First-principles data

r²SCAN predicts that a neutral Ir vacancy (VIr) in IrRh (space group R-3m, No. 166) (32-atom host supercell) has an average outward relaxation of the first-neighbor shell around the defect of -0.011 Å and a greatest distance moved by any host atom of 0.021 Å. r²SCAN gives a neutral C vacancy (VC) (5-fold site) in Hf6C5 (space group R-3m, No. 166) (33-atom host supercell) an average outward relaxation of the first-neighbor shell around the defect of -0.103 Å and a greatest distance moved by any host atom of 0.291 Å. r²SCAN predicts that neutral N on the C site (NC) (next to 6 Ti) in HfTi2C2N (space group P3m1, No. 156) (54-atom host supercell) has an average outward relaxation of the first-neighbor shell around the defect of 0.012 Å and a greatest distance moved by any host atom of 0.026 Å. r²SCAN gives a neutral N vacancy (VN) (4-fold site) in LaCoN3 (space group P-1, No. 2) (30-atom host supercell) an average outward relaxation of the first-neighbor shell around the defect of -0.227 Å and a greatest distance moved by any host atom of 0.467 Å. PBEsol gives a neutral Fe vacancy (VFe) in TbFe4Al8 (space group I4/mmm, No. 139) (26-atom host supercell) an average outward relaxation of the first-neighbor shell around the defect of 0.010 Å and a greatest distance moved by any host atom of 0.062 Å. r²SCAN predicts that a neutral Ga vacancy (VGa) in MgPd4Zn2Ga (space group P4/mmm, No. 123) (32-atom host supercell) has an average outward relaxation of the first-neighbor shell around the defect of -0.021 Å and a greatest distance moved by any host atom of 0.107 Å. r²SCAN predicts that a neutral K vacancy (VK) (10-fold site) in K2P3 (space group Fddd, No. 70) (40-atom host supercell) has an average outward relaxation of the first-neighbor shell around the defect of 0.009 Å and a greatest distance moved by any host atom of 0.103 Å. r²SCAN predicts that a neutral F vacancy (3-fold site) in CaAg2GeF8 (space group Cmmm) (24-atom cell) has an average outward relaxation of the first-neighbor shell around the defect of -0.392 Å and a greatest distance moved by any host atom of 0.677 Å.